Simulation summary

[DFT-r2SCAN] SZO (SrZrO₃) (space group Cmcm), applied [100]–[001] shear of +5.4%: theoretical Eg (direct) = 4.002 eV
[DFT (LDA)] Ga4AlAsP4 (space group Imm2): theoretical Eg (direct) = 1.370 eV